Relaxed structures from a DFT study of the etch step *SnCl2 + HCl(g) → *SnCl2-Cl + H (on 1 O) (HCl splitting its H-Cl bond; once the site has reacted with 2 HCl) on bare rutile SnO2(110)

They can include metastable forms, forms that only their symmetry keeps from distorting, and reference structures, such as a clean host or a free molecule. Many lattices were held, and may come from another functional. Learned potentials proposed many of the starting structures, and made any amorphous part.

A slab (2 Cl, 2 H, 96 O and 48 Sn atoms), relaxed in r2SCAN+rVV10 with the first 72 atoms held:
148
Lattice="11.7086 0 0 4.0184 10.9974 0 0 0 27.5" pbc="T T F"
O 7.163 0.916 6
O 9.784 2.749 6
O 12.405 4.582 6
O 3.318 6.415 6
O 5.939 8.248 6
O 8.56 10.081 6
Sn 5.852 0 7.164
Sn 8.473 1.833 7.164
Sn 11.095 3.666 7.164
Sn 13.716 5.498 7.164
Sn 4.628 7.331 7.164
Sn 7.25 9.164 7.164
O 9.682 0.104 7.285
O 4.644 1.728 7.286
O 12.303 1.937 7.285
O 7.265 3.561 7.286
O 3.216 3.77 7.285
O 9.886 5.394 7.286
O 5.837 5.603 7.285
O 12.507 7.226 7.286
O 8.458 7.436 7.285
O 3.42 9.059 7.286
O 11.079 9.269 7.285
O 6.041 10.892 7.286
Sn 11.706 0 7.57
Sn 2.619 1.833 7.57
Sn 5.24 3.666 7.57
Sn 7.861 5.498 7.57
Sn 10.482 7.331 7.57
Sn 13.104 9.164 7.57
O 7.163 0.916 8.616
O 9.784 2.749 8.616
O 12.405 4.582 8.616
O 3.318 6.415 8.616
O 5.939 8.248 8.616
O 8.56 10.08 8.616
O 11.706 0 9.556
O 2.619 1.833 9.556
O 5.24 3.666 9.556
O 7.861 5.499 9.556
O 10.482 7.332 9.556
O 13.103 9.165 9.556
Sn 7.163 0.916 10.634
Sn 9.784 2.749 10.634
Sn 12.405 4.582 10.634
Sn 3.317 6.415 10.634
Sn 5.939 8.248 10.634
Sn 8.56 10.081 10.634
O 9.226 0.756 10.745
O 5.099 1.077 10.744
O 11.847 2.589 10.745
O 7.72 2.91 10.744
O 2.76 4.421 10.745
O 10.341 4.743 10.744
O 5.381 6.254 10.745
O 12.962 6.576 10.744
O 8.002 8.087 10.745
O 3.875 8.409 10.744
O 10.623 9.92 10.745
O 6.496 10.242 10.744
Sn 1.308 0.916 10.898
Sn 3.929 2.749 10.898
Sn 6.551 4.582 10.898
Sn 9.172 6.415 10.898
Sn 11.793 8.248 10.898
Sn 14.414 10.081 10.898
O 11.706 0 12.166
O 2.619 1.833 12.166
O 5.24 3.666 12.166
O 7.861 5.498 12.166
O 10.482 7.331 12.166
O 13.104 9.164 12.166
O 7.187 0.936 12.721
O 3.293 6.4 12.723
O 5.94 8.251 12.715
O 8.553 10.079 12.718
O 9.808 2.769 12.758
O 12.38 4.566 12.763
Sn 5.859 0.007 13.967
Sn 8.498 1.852 14.033
Sn 4.617 7.326 13.96
Sn 7.248 9.166 13.993
O 4.684 1.67 14.107
Sn 11.098 3.67 14.128
O 3.179 3.822 14.131
Sn 13.688 5.481 14.052
O 5.802 5.661 14.148
O 12.542 7.177 14.133
O 11.037 9.33 14.105
O 9.655 0.155 14.174
Sn 2.625 1.837 14.234
O 12.27 1.973 14.199
O 7.301 3.522 14.175
Sn 5.234 3.663 14.229
O 9.906 5.354 14.2
Sn 7.856 5.503 14.25
Sn 10.487 7.338 14.234
O 8.411 7.492 14.153
O 3.46 9.01 14.151
Sn 13.097 9.163 14.229
O 6.075 10.832 14.155
Sn 4.016 10.994 14.25
O 7.14 0.902 15.313
O 3.348 6.438 15.32
O 5.932 8.246 15.322
O 8.557 10.082 15.338
O 9.762 2.736 15.416
O 12.421 4.595 15.441
O 2.702 1.79 16.246
O 5.211 3.648 16.242
O 10.467 7.431 16.245
O 13.072 9.15 16.242
O 7.796 5.574 16.32
O 4.06 10.917 16.321
Sn 7.149 0.912 17.297
Sn 3.322 6.423 17.305
Sn 5.938 8.252 17.298
Sn 8.557 10.083 17.326
O 11.822 2.597 17.433
O 10.336 4.723 17.43
O 9.164 0.756 17.468
Sn 9.776 2.749 17.496
O 7.694 2.859 17.462
O 2.795 4.488 17.472
O 13.032 6.592 17.471
Sn 1.345 0.978 17.6
O 5.126 1.023 17.629
Sn 6.499 4.536 17.609
Sn 12.412 4.592 17.563
O 5.367 6.318 17.637
Sn 9.238 6.436 17.6
O 7.955 8.128 17.64
O 3.925 8.38 17.636
O 10.578 9.971 17.631
Sn 14.348 10.055 17.61
O 6.513 10.189 17.638
Sn 3.923 2.769 17.752
Sn 11.805 8.241 17.752
O 11.685 0.024 18.909
O 2.599 1.81 18.879
O 5.272 3.68 18.896
O 7.874 5.476 18.908
O 10.451 7.327 18.879
O 13.123 9.195 18.896
H 11.3 0.579 19.607
H 8.266 4.919 19.601
Cl 9.624 2.655 19.898
Cl 12.521 4.666 19.911

A slab (2 Cl, 2 H, 96 O and 48 Sn atoms), relaxed in r2SCAN+rVV10 with the first 72 atoms held:
148
Lattice="11.7086 0 0 4.0184 10.9974 0 0 0 27.5" pbc="T T F"
O 7.163 0.916 6
O 9.784 2.749 6
O 12.405 4.582 6
O 3.318 6.415 6
O 5.939 8.248 6
O 8.56 10.081 6
Sn 5.852 0 7.164
Sn 8.473 1.833 7.164
Sn 11.095 3.666 7.164
Sn 13.716 5.498 7.164
Sn 4.628 7.331 7.164
Sn 7.25 9.164 7.164
O 9.682 0.104 7.285
O 4.644 1.728 7.286
O 12.303 1.937 7.285
O 7.265 3.561 7.286
O 3.216 3.77 7.285
O 9.886 5.394 7.286
O 5.837 5.603 7.285
O 12.507 7.226 7.286
O 8.458 7.436 7.285
O 3.42 9.059 7.286
O 11.079 9.269 7.285
O 6.041 10.892 7.286
Sn 11.706 0 7.57
Sn 2.619 1.833 7.57
Sn 5.24 3.666 7.57
Sn 7.861 5.498 7.57
Sn 10.482 7.331 7.57
Sn 13.104 9.164 7.57
O 7.163 0.916 8.616
O 9.784 2.749 8.616
O 12.405 4.582 8.616
O 3.318 6.415 8.616
O 5.939 8.248 8.616
O 8.56 10.08 8.616
O 11.706 0 9.556
O 2.619 1.833 9.556
O 5.24 3.666 9.556
O 7.861 5.499 9.556
O 10.482 7.332 9.556
O 13.103 9.165 9.556
Sn 7.163 0.916 10.634
Sn 9.784 2.749 10.634
Sn 12.405 4.582 10.634
Sn 3.317 6.415 10.634
Sn 5.939 8.248 10.634
Sn 8.56 10.081 10.634
O 9.226 0.756 10.745
O 5.099 1.077 10.744
O 11.847 2.589 10.745
O 7.72 2.91 10.744
O 2.76 4.421 10.745
O 10.341 4.743 10.744
O 5.381 6.254 10.745
O 12.962 6.576 10.744
O 8.002 8.087 10.745
O 3.875 8.409 10.744
O 10.623 9.92 10.745
O 6.496 10.242 10.744
Sn 1.308 0.916 10.898
Sn 3.929 2.749 10.898
Sn 6.551 4.582 10.898
Sn 9.172 6.415 10.898
Sn 11.793 8.248 10.898
Sn 14.414 10.081 10.898
O 11.706 0 12.166
O 2.619 1.833 12.166
O 5.24 3.666 12.166
O 7.861 5.498 12.166
O 10.482 7.331 12.166
O 13.104 9.164 12.166
O 9.779 2.719 12.729
O 12.402 4.578 12.722
O 3.306 6.409 12.729
O 5.939 8.248 12.718
O 8.59 10.096 12.737
O 7.169 0.906 12.752
Sn 11.091 3.672 13.985
Sn 13.701 5.491 14.021
Sn 4.627 7.322 13.983
Sn 7.266 9.172 13.975
Sn 5.868 0.008 14.076
O 4.679 1.67 14.121
Sn 8.445 1.822 14.055
O 3.157 3.822 14.105
O 5.793 5.66 14.138
O 12.544 7.166 14.121
O 8.427 7.502 14.112
O 3.463 8.994 14.143
O 6.09 10.835 14.121
O 9.669 0.155 14.213
Sn 2.62 1.833 14.241
O 12.246 1.97 14.207
O 7.292 3.531 14.162
Sn 5.224 3.659 14.219
O 9.912 5.354 14.158
Sn 7.853 5.524 14.232
Sn 10.487 7.336 14.247
Sn 13.106 9.156 14.243
O 11.055 9.321 14.166
Sn 4.039 10.973 14.272
O 9.761 2.834 15.297
O 5.953 8.232 15.319
O 7.149 0.911 15.438
O 12.382 4.581 15.356
O 3.325 6.407 15.354
O 8.562 10.029 15.369
H 9.281 3.306 16.009
O 2.687 1.802 16.249
O 5.109 3.711 16.212
O 7.803 5.688 16.269
O 10.491 7.338 16.276
O 13.16 9.026 16.266
O 4.231 10.739 16.33
O 7.813 3.057 17.11
Cl 9.595 1.01 17.267
Sn 3.293 6.305 17.339
Sn 6 8.199 17.294
Sn 12.325 4.434 17.371
Sn 8.626 10.031 17.366
O 5.094 1 17.544
Sn 6.485 4.567 17.502
Sn 7.117 1.093 17.567
O 5.372 6.273 17.624
O 12.966 6.433 17.624
Sn 14.506 9.844 17.647
O 6.582 10.127 17.64
Sn 1.399 0.93 17.655
O 11.954 2.554 17.685
O 2.714 4.409 17.666
O 10.302 4.586 17.688
Sn 9.243 6.368 17.681
O 7.994 8.067 17.721
O 3.978 8.222 17.692
O 10.639 9.996 17.664
Sn 3.927 2.71 17.765
Sn 11.8 8.224 17.763
O 5.331 3.626 18.817
O 2.723 1.665 18.938
Sn 8.951 3.306 18.896
O 7.99 5.141 18.875
O 10.469 7.311 18.92
O 13.185 9.103 18.904
O 4.162 10.796 18.955
O 7.766 1.74 19.362
H 11.477 0.285 19.703
Cl 10.471 3.203 20.643

A slab (2 Cl, 2 H, 96 O and 48 Sn atoms), relaxed in r2SCAN+rVV10 with the first 72 atoms held:
148
Lattice="11.7086 0 0 4.0184 10.9974 0 0 0 27.5" pbc="T T F"
O 7.163 0.916 6
O 9.784 2.749 6
O 12.405 4.582 6
O 3.318 6.415 6
O 5.939 8.248 6
O 8.56 10.081 6
Sn 5.852 0 7.164
Sn 8.473 1.833 7.164
Sn 11.095 3.666 7.164
Sn 13.716 5.498 7.164
Sn 4.628 7.331 7.164
Sn 7.25 9.164 7.164
O 9.682 0.104 7.285
O 4.644 1.728 7.286
O 12.303 1.937 7.285
O 7.265 3.561 7.286
O 3.216 3.77 7.285
O 9.886 5.394 7.286
O 5.837 5.603 7.285
O 12.507 7.226 7.286
O 8.458 7.436 7.285
O 3.42 9.059 7.286
O 11.079 9.269 7.285
O 6.041 10.892 7.286
Sn 11.706 0 7.57
Sn 2.619 1.833 7.57
Sn 5.24 3.666 7.57
Sn 7.861 5.498 7.57
Sn 10.482 7.331 7.57
Sn 13.104 9.164 7.57
O 7.163 0.916 8.616
O 9.784 2.749 8.616
O 12.405 4.582 8.616
O 3.318 6.415 8.616
O 5.939 8.248 8.616
O 8.56 10.08 8.616
O 11.706 0 9.556
O 2.619 1.833 9.556
O 5.24 3.666 9.556
O 7.861 5.499 9.556
O 10.482 7.332 9.556
O 13.103 9.165 9.556
Sn 7.163 0.916 10.634
Sn 9.784 2.749 10.634
Sn 12.405 4.582 10.634
Sn 3.317 6.415 10.634
Sn 5.939 8.248 10.634
Sn 8.56 10.081 10.634
O 9.226 0.756 10.745
O 5.099 1.077 10.744
O 11.847 2.589 10.745
O 7.72 2.91 10.744
O 2.76 4.421 10.745
O 10.341 4.743 10.744
O 5.381 6.254 10.745
O 12.962 6.576 10.744
O 8.002 8.087 10.745
O 3.875 8.409 10.744
O 10.623 9.92 10.745
O 6.496 10.242 10.744
Sn 1.308 0.916 10.898
Sn 3.929 2.749 10.898
Sn 6.551 4.582 10.898
Sn 9.172 6.415 10.898
Sn 11.793 8.248 10.898
Sn 14.414 10.081 10.898
O 11.706 0 12.166
O 2.619 1.833 12.166
O 5.24 3.666 12.166
O 7.861 5.498 12.166
O 10.482 7.331 12.166
O 13.104 9.164 12.166
O 9.753 2.723 12.739
O 12.42 4.579 12.705
O 3.315 6.404 12.727
O 5.944 8.244 12.718
O 8.594 10.091 12.738
O 7.192 0.91 12.771
Sn 11.106 3.669 13.941
Sn 13.71 5.494 14.015
Sn 4.636 7.313 13.982
Sn 7.273 9.162 13.978
Sn 5.878 0.008 14.072
O 4.683 1.666 14.108
Sn 8.456 1.823 14.124
O 3.157 3.818 14.105
O 9.918 5.349 14.126
O 5.803 5.649 14.145
O 12.546 7.166 14.11
O 8.428 7.492 14.126
O 3.462 8.984 14.129
O 6.094 10.822 14.122
O 9.671 0.151 14.238
Sn 2.628 1.824 14.233
O 12.264 1.959 14.183
O 7.304 3.521 14.184
Sn 5.228 3.652 14.22
Sn 7.869 5.505 14.247
Sn 10.489 7.327 14.247
Sn 13.105 9.151 14.242
O 11.054 9.314 14.173
Sn 4.043 10.959 14.254
O 9.832 2.879 15.318
O 12.369 4.613 15.323
O 5.946 8.231 15.322
O 3.323 6.412 15.353
O 8.558 10.034 15.371
O 7.122 0.909 15.468
H 10.336 2.523 16.081
O 2.706 1.76 16.236
O 5.079 3.695 16.212
O 7.782 5.685 16.286
O 10.479 7.318 16.278
O 13.148 9.01 16.266
O 4.184 10.724 16.312
O 7.724 3.021 17.151
Cl 9.502 0.968 17.312
O 11.857 2.528 17.344
Sn 12.287 4.445 17.331
Sn 3.263 6.306 17.336
Sn 5.975 8.193 17.296
Sn 8.589 10.016 17.366
Sn 6.448 4.558 17.506
Sn 1.344 0.933 17.594
O 5.013 0.982 17.642
Sn 7.03 1.099 17.621
O 2.659 4.407 17.627
O 5.34 6.267 17.616
O 12.939 6.441 17.623
Sn 14.483 9.825 17.647
O 6.543 10.13 17.641
Sn 9.22 6.356 17.688
O 7.962 8.06 17.73
O 3.96 8.217 17.716
O 10.601 9.999 17.661
Sn 3.869 2.716 17.764
O 10.306 4.603 17.776
Sn 11.769 8.226 17.763
O 5.252 3.651 18.821
O 2.552 1.774 18.914
Sn 8.896 3.29 18.89
O 7.958 5.129 18.887
O 10.423 7.339 18.921
O 13.154 9.102 18.905
O 4.115 10.832 18.931
O 7.713 1.731 19.41
H 11.421 0.34 19.663
Cl 10.524 3.023 20.536

A slab (2 Cl, 2 H, 96 O and 48 Sn atoms), relaxed in r2SCAN+rVV10 with the first 72 atoms held:
148
Lattice="11.7086 0 0 4.0184 10.9974 0 0 0 30" pbc="T T F"
O 7.163 0.916 6
O 9.784 2.749 6
O 12.405 4.582 6
O 3.318 6.415 6
O 5.939 8.248 6
O 8.56 10.081 6
Sn 5.852 0 7.164
Sn 8.473 1.833 7.164
Sn 11.095 3.666 7.164
Sn 13.716 5.498 7.164
Sn 4.628 7.331 7.164
Sn 7.25 9.164 7.164
O 9.682 0.104 7.285
O 4.644 1.728 7.286
O 12.303 1.937 7.285
O 7.265 3.561 7.286
O 3.216 3.77 7.285
O 9.886 5.394 7.286
O 5.837 5.603 7.285
O 12.507 7.226 7.286
O 8.458 7.436 7.285
O 3.42 9.059 7.286
O 11.079 9.269 7.285
O 6.041 10.892 7.286
Sn 11.706 0 7.57
Sn 2.619 1.833 7.57
Sn 5.24 3.666 7.57
Sn 7.861 5.498 7.57
Sn 10.482 7.331 7.57
Sn 13.104 9.164 7.57
O 7.163 0.916 8.616
O 9.784 2.749 8.616
O 12.405 4.582 8.616
O 3.318 6.415 8.616
O 5.939 8.248 8.616
O 8.56 10.08 8.616
O 11.706 0 9.556
O 2.619 1.833 9.556
O 5.24 3.666 9.556
O 7.861 5.499 9.556
O 10.482 7.332 9.556
O 13.103 9.165 9.556
Sn 7.163 0.916 10.634
Sn 9.784 2.749 10.634
Sn 12.405 4.582 10.634
Sn 3.317 6.415 10.634
Sn 5.939 8.248 10.634
Sn 8.56 10.081 10.634
O 9.226 0.756 10.745
O 5.099 1.077 10.744
O 11.847 2.589 10.745
O 7.72 2.91 10.744
O 2.76 4.421 10.745
O 10.341 4.743 10.744
O 5.381 6.254 10.745
O 12.962 6.576 10.744
O 8.002 8.087 10.745
O 3.875 8.409 10.744
O 10.623 9.92 10.745
O 6.496 10.242 10.744
Sn 1.308 0.916 10.898
Sn 3.929 2.749 10.898
Sn 6.551 4.582 10.898
Sn 9.172 6.415 10.898
Sn 11.793 8.248 10.898
Sn 14.414 10.081 10.898
O 11.706 0 12.166
O 2.619 1.833 12.166
O 5.24 3.666 12.166
O 7.861 5.498 12.166
O 10.482 7.331 12.166
O 13.104 9.164 12.166
O 9.778 2.716 12.73
O 12.404 4.579 12.72
O 3.308 6.41 12.73
O 5.939 8.248 12.719
O 8.59 10.095 12.737
O 7.171 0.906 12.753
Sn 11.093 3.672 13.979
Sn 13.703 5.492 14.019
Sn 4.628 7.322 13.985
Sn 7.266 9.17 13.976
Sn 5.87 0.008 14.073
O 4.68 1.67 14.122
Sn 8.445 1.821 14.061
O 3.158 3.821 14.107
O 5.795 5.659 14.14
O 12.545 7.166 14.123
O 8.428 7.501 14.115
O 3.464 8.994 14.144
O 6.092 10.835 14.123
O 9.67 0.155 14.215
Sn 2.621 1.833 14.245
O 12.249 1.97 14.206
O 7.293 3.531 14.165
Sn 5.225 3.659 14.221
O 9.913 5.353 14.158
Sn 7.854 5.523 14.238
Sn 13.107 9.155 14.245
O 11.056 9.32 14.167
Sn 10.488 7.335 14.252
Sn 4.039 10.973 14.272
O 9.766 2.835 15.296
O 12.382 4.582 15.35
O 5.956 8.229 15.323
O 7.148 0.909 15.44
O 3.326 6.405 15.354
O 8.564 10.029 15.365
H 9.292 3.312 16.01
O 5.109 3.713 16.216
O 2.691 1.8 16.252
O 7.804 5.687 16.277
O 10.49 7.338 16.281
O 13.159 9.026 16.267
O 4.232 10.738 16.328
O 7.813 3.054 17.113
Cl 9.595 1.008 17.264
Sn 3.296 6.303 17.338
Sn 6.003 8.196 17.299
Sn 12.326 4.433 17.363
Sn 8.627 10.03 17.36
O 5.093 0.999 17.547
Sn 6.487 4.563 17.511
Sn 7.116 1.09 17.57
O 5.373 6.27 17.632
O 12.967 6.432 17.619
Sn 14.508 9.843 17.642
O 6.584 10.125 17.636
Sn 1.4 0.929 17.652
O 11.954 2.552 17.67
O 2.714 4.407 17.666
O 10.304 4.585 17.688
Sn 9.245 6.367 17.691
O 7.997 8.066 17.728
O 3.98 8.221 17.688
O 10.64 9.995 17.661
Sn 3.927 2.708 17.771
Sn 11.802 8.224 17.764
O 5.33 3.624 18.824
O 2.718 1.665 18.939
Sn 8.958 3.3 18.896
O 7.995 5.135 18.883
O 10.474 7.311 18.927
O 13.188 9.103 18.902
O 4.163 10.794 18.952
O 7.769 1.736 19.363
H 11.479 0.281 19.702
Cl 10.485 3.187 20.635

A slab (3 Cl, 3 H, 96 O and 48 Sn atoms), relaxed in r2SCAN+rVV10 with the first 72 atoms held:
150
Lattice="11.7086 0 0 4.0184 10.9974 0 0 0 30" pbc="T T F"
O 7.163 0.916 6
O 9.784 2.749 6
O 12.405 4.582 6
O 3.318 6.415 6
O 5.939 8.248 6
O 8.56 10.081 6
Sn 5.852 0 7.164
Sn 8.473 1.833 7.164
Sn 11.095 3.666 7.164
Sn 13.716 5.498 7.164
Sn 4.628 7.331 7.164
Sn 7.25 9.164 7.164
O 9.682 0.104 7.285
O 4.644 1.728 7.286
O 12.303 1.937 7.285
O 7.265 3.561 7.286
O 3.216 3.77 7.285
O 9.886 5.394 7.286
O 5.837 5.603 7.285
O 12.507 7.226 7.286
O 8.458 7.436 7.285
O 3.42 9.059 7.286
O 11.079 9.269 7.285
O 6.041 10.892 7.286
Sn 11.706 0 7.57
Sn 2.619 1.833 7.57
Sn 5.24 3.666 7.57
Sn 7.861 5.498 7.57
Sn 10.482 7.331 7.57
Sn 13.104 9.164 7.57
O 7.163 0.916 8.616
O 9.784 2.749 8.616
O 12.405 4.582 8.616
O 3.318 6.415 8.616
O 5.939 8.248 8.616
O 8.56 10.08 8.616
O 11.706 0 9.556
O 2.619 1.833 9.556
O 5.24 3.666 9.556
O 7.861 5.499 9.556
O 10.482 7.332 9.556
O 13.103 9.165 9.556
Sn 7.163 0.916 10.634
Sn 9.784 2.749 10.634
Sn 12.405 4.582 10.634
Sn 3.317 6.415 10.634
Sn 5.939 8.248 10.634
Sn 8.56 10.081 10.634
O 9.226 0.756 10.745
O 5.099 1.077 10.744
O 11.847 2.589 10.745
O 7.72 2.91 10.744
O 2.76 4.421 10.745
O 10.341 4.743 10.744
O 5.381 6.254 10.745
O 12.962 6.576 10.744
O 8.002 8.087 10.745
O 3.875 8.409 10.744
O 10.623 9.92 10.745
O 6.496 10.242 10.744
Sn 1.308 0.916 10.898
Sn 3.929 2.749 10.898
Sn 6.551 4.582 10.898
Sn 9.172 6.415 10.898
Sn 11.793 8.248 10.898
Sn 14.414 10.081 10.898
O 11.706 0 12.166
O 2.619 1.833 12.166
O 5.24 3.666 12.166
O 7.861 5.498 12.166
O 10.482 7.331 12.166
O 13.104 9.164 12.166
O 12.394 4.579 12.713
O 3.311 6.416 12.722
O 5.932 8.246 12.717
O 8.576 10.105 12.728
O 7.178 0.94 12.766
O 9.764 2.74 12.761
Sn 5.869 0.014 14.05
Sn 11.099 3.675 14.015
Sn 13.698 5.495 13.996
Sn 4.621 7.327 13.99
Sn 7.255 9.172 13.97
O 4.678 1.669 14.136
Sn 8.464 1.843 14.101
O 3.166 3.823 14.081
O 9.923 5.359 14.147
O 12.537 7.174 14.139
O 8.417 7.501 14.097
O 11.05 9.336 14.135
O 9.66 0.17 14.226
O 12.254 1.97 14.174
O 7.283 3.527 14.237
Sn 5.211 3.658 14.206
Sn 7.87 5.52 14.214
O 5.793 5.652 14.159
O 3.457 9.005 14.157
Sn 13.098 9.167 14.244
O 6.081 10.837 14.15
Sn 2.613 1.839 14.253
Sn 10.479 7.348 14.27
Sn 4.026 10.988 14.279
O 12.451 4.543 15.33
O 3.31 6.408 15.335
O 5.942 8.238 15.32
O 8.561 10.031 15.341
O 7.161 0.909 15.446
O 9.812 2.804 15.376
H 9.679 3.318 16.214
O 5.074 3.677 16.22
O 7.821 5.638 16.233
O 2.656 1.839 16.264
O 10.419 7.43 16.287
O 13.101 9.102 16.264
O 4.121 10.846 16.344
O 10.335 4.687 17.349
Sn 3.244 6.346 17.321
Sn 5.951 8.204 17.301
Sn 8.564 9.988 17.329
Sn 12.292 4.451 17.352
Sn 6.463 4.623 17.351
O 5.022 0.975 17.495
Sn 7.045 0.975 17.517
O 5.3 6.279 17.54
O 7.567 2.932 17.643
O 12.946 6.451 17.582
Sn 14.443 9.908 17.641
O 6.533 10.137 17.602
Sn 1.381 0.958 17.68
O 2.731 4.435 17.705
Sn 9.226 6.28 17.746
O 7.945 8.037 17.701
O 3.931 8.269 17.662
O 10.565 9.956 17.686
Cl 9.459 1.095 17.766
O 11.97 2.583 17.766
Sn 3.921 2.723 17.785
Sn 11.753 8.196 17.754
O 5.384 3.688 18.868
O 7.721 5.29 18.869
O 10.438 7.289 18.947
O 13.143 9.079 18.886
O 2.749 1.661 18.964
O 4.171 10.785 18.966
O 7.064 1.294 19.619
H 11.478 0.288 19.701
Sn 7.421 3.389 19.793
H 6.395 0.907 20.198
Cl 9.654 3.147 20.46
Cl 6.43 3.767 21.858

A slab (3 Cl, 3 H, 96 O and 48 Sn atoms), relaxed in r2SCAN+rVV10 with the first 72 atoms held:
150
Lattice="11.7086 0 0 4.0184 10.9974 0 0 0 30" pbc="T T F"
O 7.163 0.916 6
O 9.784 2.749 6
O 12.405 4.582 6
O 3.318 6.415 6
O 5.939 8.248 6
O 8.56 10.081 6
Sn 5.852 0 7.164
Sn 8.473 1.833 7.164
Sn 11.095 3.666 7.164
Sn 13.716 5.498 7.164
Sn 4.628 7.331 7.164
Sn 7.25 9.164 7.164
O 9.682 0.104 7.285
O 4.644 1.728 7.286
O 12.303 1.937 7.285
O 7.265 3.561 7.286
O 3.216 3.77 7.285
O 9.886 5.394 7.286
O 5.837 5.603 7.285
O 12.507 7.226 7.286
O 8.458 7.436 7.285
O 3.42 9.059 7.286
O 11.079 9.269 7.285
O 6.041 10.892 7.286
Sn 11.706 0 7.57
Sn 2.619 1.833 7.57
Sn 5.24 3.666 7.57
Sn 7.861 5.498 7.57
Sn 10.482 7.331 7.57
Sn 13.104 9.164 7.57
O 7.163 0.916 8.616
O 9.784 2.749 8.616
O 12.405 4.582 8.616
O 3.318 6.415 8.616
O 5.939 8.248 8.616
O 8.56 10.08 8.616
O 11.706 0 9.556
O 2.619 1.833 9.556
O 5.24 3.666 9.556
O 7.861 5.499 9.556
O 10.482 7.332 9.556
O 13.103 9.165 9.556
Sn 7.163 0.916 10.634
Sn 9.784 2.749 10.634
Sn 12.405 4.582 10.634
Sn 3.317 6.415 10.634
Sn 5.939 8.248 10.634
Sn 8.56 10.081 10.634
O 9.226 0.756 10.745
O 5.099 1.077 10.744
O 11.847 2.589 10.745
O 7.72 2.91 10.744
O 2.76 4.421 10.745
O 10.341 4.743 10.744
O 5.381 6.254 10.745
O 12.962 6.576 10.744
O 8.002 8.087 10.745
O 3.875 8.409 10.744
O 10.623 9.92 10.745
O 6.496 10.242 10.744
Sn 1.308 0.916 10.898
Sn 3.929 2.749 10.898
Sn 6.551 4.582 10.898
Sn 9.172 6.415 10.898
Sn 11.793 8.248 10.898
Sn 14.414 10.081 10.898
O 11.706 0 12.166
O 2.619 1.833 12.166
O 5.24 3.666 12.166
O 7.861 5.498 12.166
O 10.482 7.331 12.166
O 13.104 9.164 12.166
O 9.777 2.723 12.723
O 12.398 4.584 12.723
O 3.302 6.414 12.726
O 5.972 8.254 12.728
O 7.151 0.876 12.76
O 8.599 10.085 12.772
Sn 8.437 1.812 14.032
Sn 11.088 3.669 13.984
Sn 13.706 5.491 14.018
Sn 4.638 7.326 13.967
Sn 7.284 9.183 14.045
O 4.675 1.67 14.132
O 7.288 3.526 14.144
O 3.157 3.824 14.099
O 5.789 5.655 14.127
O 12.542 7.164 14.135
O 3.471 8.995 14.117
O 6.089 10.842 14.135
O 9.673 0.154 14.201
Sn 2.62 1.834 14.246
O 12.242 1.973 14.205
Sn 5.224 3.653 14.218
O 9.915 5.356 14.169
Sn 7.847 5.515 14.213
O 8.439 7.494 14.157
Sn 13.119 9.158 14.223
O 11.063 9.306 14.216
Sn 9.871 10.992 14.15
Sn 10.49 7.332 14.25
Sn 4.04 10.973 14.27
O 9.743 2.836 15.288
O 3.321 6.414 15.349
O 5.936 8.219 15.32
O 7.174 0.933 15.43
O 12.379 4.584 15.354
O 8.559 10.029 15.472
H 9.226 3.285 15.994
O 5.101 3.721 16.211
O 7.791 5.624 16.24
O 13.24 9.015 16.235
O 2.666 1.84 16.251
O 10.531 7.281 16.32
O 4.22 10.751 16.325
O 7.829 3.064 17.126
Cl 9.61 1.017 17.265
Sn 3.29 6.316 17.334
Sn 6.002 8.19 17.293
Sn 12.339 4.425 17.362
O 5.134 1.042 17.472
Sn 6.469 4.553 17.508
O 10.715 9.993 17.501
Sn 1.407 0.925 17.644
Sn 7.139 1.076 17.557
O 5.369 6.267 17.609
Sn 9.187 6.337 17.604
O 12.943 6.449 17.635
O 7.992 7.999 17.629
Sn 11.857 8.277 17.635
O 6.539 10.106 17.593
Sn 8.621 10.061 17.58
O 11.948 2.556 17.706
O 2.712 4.424 17.673
O 3.978 8.218 17.715
Sn 14.537 9.86 17.659
Sn 3.94 2.704 17.764
O 10.333 4.65 17.752
O 5.315 3.646 18.833
O 2.736 1.651 18.921
Sn 8.942 3.306 18.916
O 7.99 5.154 18.868
O 10.461 7.362 18.941
O 13.177 9.104 18.878
O 4.172 10.806 18.966
O 7.776 1.73 19.363
H 10.004 8.019 19.513
H 11.491 0.298 19.714
Cl 8.79 9.869 19.965
Cl 10.444 3.267 20.678
